{"compound": "Li-Si co-doped wurtzite AlN with 4.17% Li and 8.33% Si on the cation sites", "system": "zero pressure, one Al42Si4Li2N48 SQS", "method": "GGA-PBEsol", "remark": "the same calculation in r2SCAN+rVV10 missed its lab check", "optical permittivity perpendicular to c": 4.56, "optical permittivity along c": 4.79}
{"compound": "hydroxylated m-ZrO2(-111) with 4.5 bridging OH/nm²", "system": "tetrakis(dimethylamido)hafnium adsorbed on a full inhibitor layer of bis(dimethylamino)dimethylsilane (bound by SiMe2(NMe2)2 + H* → SiC4H12N* + C2H7N; 2.3 per nm²), surface cell area 1.33 nm²", "method": "r²SCAN+rVV10", "remark": "the reference layer relaxed to a lower form", "shortest distance from the molecule's H to an inhibitor's H [Å]": 2.22, "height of the precursor's Hf above the undisturbed layer's top heavy atom [Å]": 3.3, "net Bader charge of the adsorbed molecule [e]": 0.00}
{"compound": "elementary step Mo(NH2)F4* → Mo(NH2)F3* + F* on β-Mo2N(001) (Mo/N termination)", "method": "harmonic transition-state theory on RPBE//rev-vdW-DF2", "log10 of the forward rate constant in s⁻¹ (200 °C)": 5.3, "log10 of the forward rate constant in s⁻¹ (300 °C)": 6.7, "log10 of the forward rate constant in s⁻¹ (400 °C)": 7.7, "log10 of the backward rate constant in s⁻¹ (300 °C, per site at unit coverages)": 4.3}
{"compound": "Nb", "space_group": "Im-3m", "system": "Co on Nb's site", "method": "RPBE", "remark": "it's magnetic in only some functionals", "local magnetic moment of the Co defect atom along the cell's [μB]": 0.00}
{"compound": "vapor-phase exchange reaction of Zn(CH3)2 with SiH3N(CH3)2 yielding Zn(N(CH3)2)(CH3) and SiH3CH3", "method": "transition-state theory with Eckart tunneling on r²SCAN-D4//ωB97X-D3(BJ)", "remark": "not checked against measurements", "log10 of the rate constant in cm³ molecule⁻¹ s⁻¹ (100 °C, high-pressure limit)": -25.9, "log10 of the rate constant in cm³ molecule⁻¹ s⁻¹ (200 °C, high-pressure limit)": -23.6, "log10 of the rate constant in cm³ molecule⁻¹ s⁻¹ (300 °C, high-pressure limit)": -22.1, "log10 of the rate constant in cm³ molecule⁻¹ s⁻¹ (400 °C, high-pressure limit)": -21.0}
{"compound": "Cl replacing Ni at the coincidence interface of NiAl(110) with O-terminated α-quartz SiO2(0001)", "system": "1.74 nm² of interface per solute atom, surface cell ratio 15:8, relative rotation 30°, residual SiO2 strain 2.9% / 0.8%", "method": "r²SCAN", "remark": "this method missed its lab check; an idealized interface, with no sites tried inside the SiO2; the partner has distorted; a lower, rearranged form isn't counted; the conductor would break within itself first; the fracture surfaces are metastable; the bare oxygen-rich face may have a lower form", "Rice-Wang change in the work of separation per solute atom (negative if embrittling) (solute on the NiAl fracture surface) [eV]": -0.24, "change in the work of separation per area (solute on the NiAl fracture surface) [J/m²]": -0.02}
{"compound": "clean Si(001)-(2×1)", "system": "reaction PH3(g) → PH2* + H* (dissociative adsorption; PH2 goes to the Si atom and H to the Sb atom) at the two atoms of one dimer (bare Si and bare Sb), 2.36 nm² supercell", "method": "r²SCAN+rVV10", "remark": "the adsorbed state is at another site", "zero-point correction to the activation barrier (from the adsorbed state) [eV]": -0.13, "zero-point correction to the adsorption energy before reaction [eV]": 0.09}
{"compound": "amorphous 1:3:2 indium-gallium-zinc oxide", "system": "O atom (bonded to 1 In, 1 Ga and 2 Zn; 3.25 Å from the defect) at interstitial H (charge +1; as a hydroxyl; nearest metals Ga at 2.4 Å, Zn at 2.5 Å, Zn at 2.8 Å, Zn at 2.9 Å and Zn at 2.9 Å)", "method": "HSE06 on r²SCAN geometries", "remark": "such values missed their lab check; a learned potential made the glass", "quadrupole coupling C_Q of ¹⁷O [MHz]": -3.78}